* amorphous Si3N4 with 4.3 NH2 and 4.3 NH per nm², reaction [C2H3O2]* + Hf(OtBu)4 → OtBu* + [C2H3O2]Hf(OtBu)3 (Hf(OtBu)4 = tetrakis(tert-butoxo)hafnium) at a full inhibitor layer of acetic acid (bound by AcOH + NH2* → C2H3O2* + NH3; 4.3 per nm²), less one molecule per cell,, 1.16 nm² cell: HSE06-D3(BJ)//r2SCAN+rVV10 (remark: not checked against measurements; an unconfirmed saddle; its edge-sharing tetrahedra may be unusually reactive; one patch of a glass that a learned potential made; the slab has a lower form) transition-state energy (relative to the separated reactants) 2.19 eV
* CH3CHFCH2⁺ (rearranged) + H + 2e⁻ channel in the electron ionization of gas-phase CH3CHFCH3, parent molecule: 2-fluoropropane: PBE0-D3(BJ)//ωB97X-D3(BJ) thermochemical threshold energy at 0 K 11.03 eV
* Co(CO)3(NO) adsorbed on Si-terminated CoSi2(111) precovered with 16.1 Si per nm², 1.12 nm² cell: rev-vdW-DF2 (remark: this method missed its lab check on clean surfaces; it binds differently on the clean surface) change in adsorption energy from the clean surface (positive if weaker) -0.38 eV
* W in place of one N atom 0.8 Å below the N-terminated ε-TaN(10-11) surface, W relaxes off the site: BEEF-vdW on rescaled rev-vdW-DF2 geometries (remark: the same calculation in rev-vdW-DF2 missed its lab check on pure metals) substitution energy (W taken from solid W, N returned to gaseous NH3 minus 3/2 H2) 3.38 eV
* substrate-free ZrO2 film 8 cation layers thick, cut parallel to the (-101) plane of the monoclinic P21/c crystal, NH3 coverage of 3 per 35 Å² on each side: LDA on r2SCAN+rVV10 geometries (remark: not checked against measurements) surface energy (mean of both faces, relative to the crystal and free NH3 at 0 K) 0.00 J/m², energy relative to the bulk monoclinic (P21/c) phase and free NH3 at 0 K 0.1 meV per cation, energy change from the bare film (per NH3 taken up, negative if favorable) -1.116 eV
* gaseous Ta(NEt)I3, name: (ethylimido)triiodotantalum: binary-encounter-Bethe (BEB) theory on Hartree-Fock orbitals with an ωB97M-V threshold (remark: not checked against measurements; Hartree-Fock's electronic state may differ from DFT's) peak total electron-impact ionization cross section 26.1 Å², electron energy at the peak of the ionization cross section 62 eV
* α-quartz SiO2 (P3221), interstitial F next to interstitial H, charge -1, spin 1/2, about C1 symmetry, nucleus: F with 1 Si at 1.70 Å, part of the defect, 2.55 Å from the atom with the most spin: DD-PBE0 on HSE06 geometries (remark: this charge is never the stable one) isotropic ¹⁹F hyperfine coupling a 12.8 MHz, axial ¹⁹F hyperfine coupling b (A∥ = a + 2b) 20.0 MHz, net spin on the atom (in its Voronoi cell) 0.008 electrons
* supported Ag_4 cluster on bare GaAs(110), lowest-energy structure found, unreacted with the surface: r2SCAN+rVV10 (remark: this method missed its lab check; the program warned about an electronic state; the flat form isn't level) energy to detach one atom as an isolated adatom 0.81 eV
* 2-atom tantalum cluster supported on bare β-Mo2N(001): GGA-PBEsol (remark: the same calculation in r2SCAN+rVV10 missed its lab check; reactions weren't searched for, so a lower one may exist) energy of a form that breaks surface bonds, relative to the lowest intact form -0.28 eV
* CCHCHCHCHCC* dissociation to CCHCHCCHCC* + H* at the (10-15) surface of ruthenium: r2SCAN+rVV10//rev-vdW-DF2 (remark: not checked against measurements) reaction energy (each species adsorbed separately) -0.49 eV
* gaseous Ta(NEt)(OEt)3: PBE0-D3(BJ) dipole moment 1.24 D, HOMO energy -6.78 eV, theoretical HOMO-LUMO gap 6.50 eV, zero-point energy 739.9 kJ/mol, standard entropy at 298 K 604 J/(mol K), harmonic wavenumber of the strongest infrared band 1164 cm-1
* gas-phase reaction CH3C(O)OH + Si(NH2)(OSiH3)3 → NH3 + Si(OSiH3)3(OC(O)(CH3)), second reactant: a molecular model of an amino group on oxide; surface modeled: silicon oxynitride: ωB97X-D3(BJ) activation entropy at 298 K and 1 bar (from separated reactants, singlet path) -222.6 J/(mol K), zero-point contribution to the activation enthalpy (from separated reactants, singlet path) 5.1 kJ/mol
* O-site Cl in amorphous In-Ga mixed oxide ([In]:[Ga] = 2:1), EF at CBM, vs. ½Cl2 and ½O2, original O-site coordination: 1 Ga (1.85 Å) + 2 In (2.07, 2.11 Å): r²SCAN (remark: a learned potential made the glass; not checked against measurements; one site in one model; may include the glass's own relaxation) formation energy (charge +1) 1.62 eV
* wz-Al0.67Sc0.33N alloyed with P at an anion fraction of 2.08%, fully relaxed Al32Sc16PN47 supercell, one special quasi-random structure: GGA-PBEsol (remark: the same calculation in r2SCAN+rVV10 missed its lab check) optical permittivity perpendicular to c 5.53, optical permittivity along c 5.89
* amorphous In-Ga-Zn oxide (In:Ga:Zn = 3:2:1), Ga atom (bonded to 4 O; 2.96 Å from the defect) at interstitial H (charge -1; as H on metal; nearest metals In at 1.9 Å, In at 2.0 Å, Ga at 2.8 Å, Ga at 3.0 Å and In at 3.5 Å): r²SCAN (remark: not checked against measurements; a learned potential made the glass; the structure isn't a minimum in HSE06; usually not the lowest form at this charge; without the cell's charged background, about 0.2 eV higher per unit of positive charge; with the core hole its sign may differ) initial-state Ga 1s binding-energy shift (relative to its element's mean in the defect-free film) 0.07 eV, initial-state Ga 1s binding-energy shift (relative to the same atom without the defect) -0.02 eV
* PH3 adsorbed on bare Cu2O(111), coverage 0.81 per nm², intact: RPBE-D3//r2SCAN+rVV10 (remark: not checked against measurements; distant slab atoms move, so it may depend on the cell's size; the surface is metastable, as it has a lower form) adsorption energy (negative if bound) -1.58 eV
* OSG (SiCOH) with two methyl groups per three Si atoms (modeled as Si27C18O45H54), reaction Si-CH3 + NH3 → Si-NH2 + CH4 of one molecule with one Si-CH3 bond, avg. over 3 typical bond sites: r2SCAN+rVV10 (remark: barely checked against measurements; the glass is a bond-switching model; probably about 0.2 eV too low, to judge by coupled cluster on molecules) transition-state energy (relative to the free gas and the empty glass) 2.24 eV, activation barrier (from the molecule's lowest state beside the bond) 2.55 eV
* one Cr atom on free-standing pristine monolayer 1H-TaS2: RPBE on rev-vdW-DF2 geometries (remark: not checked against measurements; assumes that the spin changes freely) barrier to pass through the sheet from where it lands 3.15 eV
* amorphous InGaZnO4 (cooled at 3 K/ps), In atom (bonded to 4 O; to 5 O without the defect; 3.78 Å from the defect) at an O vacancy holding one H (charge -1; as H on metal; the missing O was bonded to 1 In, 1 Ga and 2 Zn; nearest metals Ga at 1.7 Å, Zn at 1.9 Å, In at 2.4 Å, Zn at 2.5 Å and Ga at 3.5 Å): LAK on r2SCAN geometries (remark: such values missed their lab check, which had only other elements; a learned potential made the glass; it may ionize in a larger cell; metals trap two of the electrons, and in HSE06 such forms are almost never as stable as charge +1) quadrupole coupling C_Q of ¹¹⁵In 189 MHz
* fluorinated monoclinic HfO2(-111), with 18.3 F per nm², reaction HfBr2* + 2 F* → Hf vacancy + HfF2Br2(g) at a top Hf atom (originally bonded to already come out onto the surface, 6.3 Å from its site, and has 6 F), in a rebuilt form of the surface, 1.31 nm² cell: RPBE//r2SCAN+rVV10 (remark: not checked against measurements; the surface has many rebuilt forms, and lower ones may exist; the surface is metastable, as it has a lower form) desorption energy of the etch product 1.13 eV
* the Σ17 (410)[001] symmetric tilt grain boundary in rock-salt TiC: r²SCAN (remark: not checked against measurements) grain boundary energy 2.643 J/m², excess volume per area 0.47 Å
* the Σ9 (111)/(-1-15)[1-10] asymmetric tilt grain boundary in diamond-cubic Ge: r²SCAN (remark: not checked against measurements) work of separation 1.76 J/m²
* gaseous ZnS, name: zinc monosulfide: PBE0-D3(BJ)//ωB97X-D3(BJ) (remark: not checked against measurements) vertical ionization energy 8.59 eV, adiabatic ionization energy 8.54 eV, vertical electron affinity 2.34 eV, anion vertical detachment energy 2.43 eV
* RuI⁻ formation through loss of neutral CO in DEA to gaseous RuI(CO): r2SCAN-D4//ωB97X-D3(BJ) (remark: not checked against measurements; a ground state's spin is unsure) thermochemical threshold energy at 0 K 0.59 eV